First-principles data

| crystal | symmetry | system | theory | γ_surf [J/m2] |
|---|---|---|---|---|
| BSBr | P212121 | (001) surface | r2SCAN+rVV10 | 0.12 |
| NaZn9Ga2 | I41/amd | (321) surface | r2SCAN meta-GGA | 0.79 |